Computed values

Task: estimate the r2SCAN+rVV10 result for AsBa2Bi3Pd4 in P-4m2, No. 115.
Answer: resistivity–mean free path product along the worst axis 103 ×10⁻¹⁶ Ω m²

Q: What does r²SCAN give for Ag5In3 in Cmmm, No. 65?
A: The resistivity–mean free path product along the worst axis is 11.7 ×10⁻¹⁶ Ω m².

Q: What does r²SCAN give for Nb4TaZn in P4/mmm, No. 123?
A: The resistivity–mean free path product along the worst axis is 15.4 ×10⁻¹⁶ Ω m².

Q: What does r²SCAN give for NiPt3Cu12 in P4/mmm?
A: The resistivity–mean free path product along the worst axis is 9.75 ×10⁻¹⁶ Ω m².

Task: estimate the r2SCAN+rVV10 result for S3Sb3Se in P-1, No. 2.
Answer: resistivity–mean free path product along the worst axis 327 ×10⁻¹⁶ Ω m²

Task: estimate the r²SCAN result for Ni3Pt4Ti in I4/mmm, No. 139.
Answer: resistivity–mean free path product along the worst axis 18.4 ×10⁻¹⁶ Ω m² and current spin polarization 3 %

Task: estimate the r²SCAN result for PS5Y7 in C2/m, No. 12.
Answer: resistivity–mean free path product along the worst axis 43.7 ×10⁻¹⁶ Ω m²

Task: estimate the r²SCAN result for FeO8Pt3 in P63mc, No. 186.
Answer: resistivity–mean free path product along the worst axis 209 ×10⁻¹⁶ Ω m² and current spin polarization 100 %